Calculated properties

According to DFT (r2SCAN), La2CoIrN (lanthanum cobalt iridium nitride) [P4/mmm, No. 123] has a lanthanum 5d occupation number per atom of 2.0, an occupied La 5d band center relative to the Fermi level of -2.62 eV, a lanthanum 4f occupation number per atom of 0.2, an occupied La 4f band center relative to the Fermi level of -1.99 eV, a cobalt 3d occupation number per atom of 7.5 and an occupied Co 3d band center relative to the Fermi level of -2.45 eV.

At the r2SCAN+rVV10 level, TlAgIn2Cl8 (thallium silver indium chloride) [R-3, No. 148] shows a thallium 6s occupation number per atom of 2.0, an occupied Tl 6s band centre relative to the VBM of -3.71 eV, a thallium 6p occupation number per atom of 0.6, a silver 4d occupation number per atom of 9.9, an occupied Ag 4d band centre relative to the VBM of -1.35 eV and an indium 5s occupation number per atom of 0.8.

According to r2SCAN+rVV10, C6H10N2S2 [C2/c, No. 15] has a sulfur 3p occupation number per atom of 4.3 and an occupied S 3p band centre relative to the VBM of -1.64 eV.

According to DFT (r2SCAN), SrMnRuAs2 (strontium manganese ruthenium arsenide) [I-4m2, No. 119] has an arsenic 4p occupation number per atom of 4.0 and an occupied As 4p band center relative to the Fermi level of -3.85 eV.

According to r2SCAN+U+rVV10, Cu2YbCa2O4Br2 [I4/mmm, No. 139] has an oxygen 2p occupation number per atom of 5.1, an occupied O 2p band center relative to the Fermi level of -4.36 eV, a bromine 4p occupation number per atom of 5.7 and an occupied Br 4p band center relative to the Fermi level of -3.97 eV.

According to DFT (r2SCAN), the Ti-Pd-Au-Al compound Ti2PdAuAl2 [P-6m2, No. 187] has an aluminum 3p occupation number per atom of 2.6 and an occupied Al 3p band center relative to the Fermi level of -3.22 eV.

According to DFT (r2SCAN), Sr2Ir4SbAs3 [P-4m2] has an iridium 5d occupation number per atom of 8.1, an occupied Ir 5d band center relative to the Fermi level of -3.10 eV, an antimony 5s occupation number per atom of 1.6, an occupied Sb 5s band center relative to the Fermi level of -10.44 eV, an antimony 5p occupation number per atom of 3.3 and an occupied Sb 5p band center relative to the Fermi level of -4.48 eV.

According to r2SCAN+rVV10, C14H10F2O4S2 [P-1] has a sulfur 3p occupation number per atom of 3.7, an occupied S 3p band centre relative to the VBM of -4.29 eV, a fluorine 2p occupation number per atom of 5.1 and an occupied F 2p band centre relative to the VBM of -7.27 eV.